Simulation summary

Formula & Symmetry & Case & lab value & Functional & Remark & Result \\
\hline
GeSi3O8 & Immm & +0.75% biaxial strain in the (001) plane & - & DFT (PBEsol) & - & strain energy 2.224 meV atom⁻¹; mean in-plane stress (negative in compression) 5.813 GPa \\
cubic Mg$_{7}$Nb & Fm$\bar{3}$m, cubic & - & - & MACE-MPA-0 (machine-learned potential) & - & atomic volume 21.4 A^3/atom \\
hexagonal Cr$_{2}$GeP & P$\bar{6}$m2, hexagonal & - & - & DFT (PBE) & - & enthalpy of formation -0.25 eV atom⁻¹ \\
MgCd2BeS4 & P3m1 & - & - & PET-OMat-S (machine-learned potential) & - & atomic volume 22.4 A^3/atom \\
Mg2Cr3CoO8 & C2/m & - & - & PBE+U & - & atomic volume 10.6 A^3/atom \\
orthorhombic ordered AlSe$_{0.5}$S$_{0.5}$ & Pmn2$_{1}$, orthorhombic & - & - & SevenNet-0 (machine-learned potential) & - & isotropic shear modulus μ (Hill approximation) 11.24 GPa; Hill-averaged Young's modulus 28.03 GPa; ν (Hill average) 0.247; longitudinal sound velocity v$_{l}$ (polycrystalline) 3.496 km s⁻¹; speed of sound (shear waves, polycrystal) 2.027 km s⁻¹; Debye temperature Θ$_{D}$ from the average sound velocity 228.9 K \\
hexagonal CsHf$_{2}$LaSe$_{6}$ & P$\bar{6}$m2, hexagonal & - & - & PET-OMat-S (machine-learned potential) & - & enthalpy of formation -1.31 eV atom⁻¹ \\
CoNi4Si10 & C2/m & - & - & r2SCAN meta-GGA & doubtful: it includes the strain energy of another functional's geometry & enthalpy of formation -0.39 eV atom⁻¹ \\
C15 Co$_{2}$Zr & Fd$\bar{3}$m, cubic & - & - & WC & - & magnetic moment 0.00 μ_B/atom \\
orthorhombic O$_{4}$SnZr & Pmn2$_{1}$, orthorhombic & - & - & DFT (PBEsol) & - & enthalpy of formation -2.63 eV atom⁻¹ \\
Ru5Rh & Pmm2 & +3% uniaxial strain along [100] & - & DFT (PBE) & - & unit cell dimension a 2.804 Å; b-axis lattice constant 12.81 Å; unit-cell parameter c 4.683 Å; crystallographic density D$_{x}$ 12.01 g/cm³; avg. NN distance r$_{NN}$ 2.642 Å; shortest Ru–X distance (X in the first shell) 2.630 Å \\
tetragonal CdCu$_{2}$O$_{4}$Sn & I4mm, tetragonal & external pressure of 10 GPa & - & r2SCAN+D3(BJ) & - & atomic volume 11.3 A^3/atom \\
low quartz (silicon dioxide) & - & (0001) in-plane biaxial strain of +2.4% & SiO2 (amorphous): electron mass 0.5 m_e (film, tunnelling effective mass, thermally grown thin oxide, Fowler-Nordheim tunnelling) & revPBE & - & effective mass of electrons 0.51 m_e \\
rhombohedral InO$_{3}$Sc & R3c, rhombohedral & in the InGaO$_{3}$ lattice & - & DFT (PBE) & - & effective mass of electrons 0.41 m_e \\
Hf2TiCrN4 & P2/m & +1% biaxial strain in the (100) plane & - & DFT (PBE) & - & largest N–ligand distance in the first coordination shell 2.240 Å; strain along the (100) plane normal -0.756 % \\
Cr3Si-type SiTa$_{3}$ & - & - & SiTa3 (PTi3 type, P42/n): density 14.11 g/cm³ & DFT (PBE) & - & crystallographic density D$_{x}$ 14.08 g/cm³; avg. NN distance r$_{NN}$ 2.639 Å; unit cell dimension a 5.126 Å; mean Ta-site bond distance (CN = 14) 2.978 Å \\